Calculated properties

Formula & Symmetry & Case & Theory & Remark & Highest-frequency Γ mode without LO–TO splitting [cm^-1] \\
\hline
Y₂NiAg & Amm2 & [001], [100] shear strain component = +2.25% & GGA-PBEsol & without LO-TO splitting & 188 \\
WSnS4 & P-6m2 & - & rVV10 & without LO-TO splitting & 387 \\